DFT results

compound; symmetry; functional; remark; magnetic moment [Bohr magnetons per atom]
LaN2; C2/c, No. 15; DFT (PBE); -; 0.00
rock-salt LuSe; -; DFT (PBE); -; 0.00
Al3C2N3; R3m; DFT (PBE); -; 0.00
SmGa; Cmcm, No. 63; DFT (r2SCAN); 4f moments left out; 0.14
NiOsO3(OH); Pc, No. 7; r²SCAN+U; -; 0.00
Mn4Co7Si6; Im-3m, No. 229; DFT (r2SCAN); the magnetic order is undecided; 1.05
Cs6Fe4O9; C2, No. 5; r²SCAN+rVV10; -; 0.00
Cr2PSe3Cl3; Cc, No. 9; DFT (PBE); -; 0.67